compound & space group & system & functional & remark & result \\
\hline
Ba2Ta2O7 & C2/m & - & GGA-PBEsol & - & volume per atom 19.5 A^3/atom \\
PdAuSn & I4mm, No. 107 & - & GGA-PBEsol & - & N(E) within ~0.2 eV of EF 0.347 states/eV per atom; polycrystalline shear modulus in the Voigt-Reuss-Hill approximation 21.25 GPa; polycrystalline Young's modulus (Hill) 60.53 GPa; elastic constant C11 137.4 GPa; elastic constant C12 123.5 GPa; elastic constant C13 123.5 GPa \\
CdPbGeO₄ & Pmc2₁, No. 26 & +1.6% biaxial strain in the (100) plane & GGA-PBEsol & - & frequency of the lowest Γ-point optical mode (negative values denote imaginary frequencies) 55.25 cm-1 \\
Mg2CdZn2Se5 & R3m & - & GGA-PBEsol & without LO-TO splitting & top zone-centre optical mode 317 cm-1 \\
TiMoGe₄ & C2/m, No. 12 & on the lattice of VMoGe4 & HSE & - & N(E) within ~0.2 eV of EF 0.270 states/eV per atom \\
ZnY₄Se₇ & Cm, No. 8 & - & GGA-PBEsol & - & calculated minimum direct band gap 1.058 eV \\
Na₃MoO₃F₃ & R3, No. 146 & - & r²SCAN & - & frequency of the lowest Γ-point optical mode (negative values denote imaginary frequencies) 129.8 cm-1; average electronic part of the relative permittivity 2.444; static refractive index n(0) averaged over directions 1.563; optical anisotropy Δn (ne − no) -0.091 \\
MgHfPd₂ & Fm3̄m, No. 225 & +3% biaxial strain in the (111) plane, other dimensions held & HSE & - & N(E) within ~0.2 eV of EF 0.473 states/eV per atom; avg. Fermi velocity vF 7.486 10⁵ m/s; E_strained − E_unstrained 26.10 meV atom⁻¹; average in-plane stress (tensile positive) 7.589 GPa \\
AuBiS₂ & R3̄m, No. 166 & - & GGA-PBEsol & - & calculated minimum direct band gap 1.408 eV \\
PbSnTeSe & P2₁/m, No. 11 & +1.2% shear strain between [100] and [010] & GGA-PBEsol & doubtful: the gap is so narrow that the bands may be crossed or inverted & calculated minimum direct band gap 0.056 eV \\
In₂AlP₂As & Cm, No. 8 & - & GGA-PBEsol & - & volume per atom 24.5 A^3/atom \\
Ir₅In & P6̄2m, No. 189 & - & PET-OMAD-S (machine-learned potential) & - & formation enthalpy 0.13 eV per atom \\
Hf₂ZnGa₅ & Cmmm, No. 65 & - & HSE & - & volume per atom 17.0 A^3/atom \\
AgCd₂GaTe₄ & I4̄2m, No. 121 & +1% biaxial strain in the (001) plane & r²SCAN & without LO-TO splitting & top zone-centre optical mode 194 cm-1 \\
SrRhGa & P4/nmm, No. 129 & - & LDA+U & - & calculated bandgap 0.00 eV \\
MnNbPt₂ & P4/mmm, No. 123 & - & LDA (VWN) & - & N(E) within ~0.2 eV of EF 0.389 states/eV per atom; avg. Fermi velocity vF 4.366 10⁵ m/s; spin polarization around the Fermi energy -64.02 %; highest spin magnetic moment among all atomic sites 2.533 μB \\